Simulation summary

CsRbHCl (R3m)
functional: HSE
computed E$_{g}$^dir: 4.56 eV
computed E$_{g}$ (with SOC): 4.29 eV

Au$_{6}$Ba$_{2}$GeSi (#12)
functional: r²SCAN
rigidity modulus: 17.4 GPa
Young's modulus: 48.1 GPa
Poisson ratio (ν): 0.38
ρ$_{calc}$: 10.8 g cm⁻³
B: 69.4 GPa
elastic anisotropy (universal index): 2.0

BaRh$_{3}$Si$_{2}$ (#74)
functional: r²SCAN
reflectivity at 450 nm: 47 %
reflectivity at 550 nm: 49 %
reflectivity at 633 nm: 49 %
reflectivity at 650 nm: 49 %

weberite-type Ag$_{2}$AlF$_{7}$Ni
functional: r2SCAN+U
rigidity modulus: 30.0 GPa
Young's modulus: 80.8 GPa
Poisson ratio (ν): 0.35
ρ$_{calc}$: 5.26 g cm⁻³
B: 86.8 GPa
elastic anisotropy (universal index): 0.31

AcIrSbO (P4/nmm)
functional: r²SCAN
density of states at the Fermi energy including spin-orbit interaction: 0.34 per eV per atom

B$_{6}$Cd$_{4}$O$_{13}$ (#217)
functional: r2SCAN + SOC
VB spin splitting: 0.00 meV
magnitude of the conduction-band spin splitting: 0.00 meV

C34H30N4O2 (P-1)
functional: r2SCAN+rVV10
hole effective mass along a direction 11° from [1$\bar{1}$$\bar{1}$]: 3.1 m0
hole effective mass along a direction 14° from [11$\bar{1}$]: 5.5 m0
hole effective mass along a direction 25° from [101]: 16 m0

Fe$_{3}$Fr$_{2}$S$_{4}$ (#72)
functional: r2SCAN+rVV10
computed band gap: 0.53 eV

CsEuF3 (Pm-3m)
functional: r²SCAN
saturation magnetization: 0.75 T
spin polarization P at the Fermi energy: 91 %

CuIn$_{2}$Sc (#139)
functional: r²SCAN
mean atomic volume: 19.4 Å3/atom

O$_{4}$WY (#65)
functional: r2SCAN+U
mean atomic volume: 13.1 Å3/atom

CuReO$_{4}$ (copper(I) perrhenate) (#110)
functional: r²SCAN
Bader partial charge averaged over Cu sites: 1.01 e
Bader partial charge averaged over Re sites: 2.87 e
Bader partial charge averaged over O sites: -0.97 e

CaLaMg2 (P4/mmm)
functional: r²SCAN
hyperbolic spectral bandwidth Δ(ħω): 0.00 eV
average interband ε₂ between 800 and 2500 nm: 41

Au$_{2}$CoLa$_{5}$ (#55)
functional: r²SCAN
enthalpy of formation: -0.48 eV/atom

Na$_{2}$O$_{6}$Pt$_{2}$Zn (#12)
functional: r²SCAN
energy separation between the two highest valence bands: 0.05 eV

LuHSe (P-6m2)
functional: r²SCAN
occupation n_5d per Lu atom: 2.1
occupation n_4f per Lu atom: 14
VBM-referenced center of mass of the occupied Lu 4f partial DOS: -4.64 eV
occupation n_1s per H atom: 1.2
VBM-referenced center of mass of the occupied H 1s partial DOS: -4.00 eV
occupation n_4p per Se atom: 4.5

AgGdTe$_{3}$Tl (#63)
functional: r2SCAN+rVV10
enthalpy of formation: -0.78 eV/atom

AuClCsRb (#160)
functional: r2SCAN+rVV10
computed direct band gap with SOC: 3.27 eV

Al$_{2}$Mg (#194)
functional: r²SCAN
enthalpy of formation: -0.01 eV/atom

CaScSb (I4/mmm)
functional: r2SCAN+rVV10
magnetic moment: 0.25 μB/atom

C$_{11}$H$_{17}$ClPd (#2)
functional: r2SCAN+rVV10
enthalpy of formation: -0.12 eV/atom

B$_{3}$BaCsH$_{12}$ (#18)
functional: r²SCAN
m$_{h}$* (∥ c): 1.4 m0
hole mass along the b-axis: 5.5 m0
hole eff. mass (a direction): 5.7 m0

B$_{2}$Dy$_{3}$Ni$_{7}$ (#194)
functional: r²SCAN
Fermi-level density of states: 0.47 per eV per atom

Sc2CoAl8 (P4/mmm)
functional: r²SCAN
worst-axis ρ$_{0λ}$: 32.5 ×10⁻¹⁶ Ω m²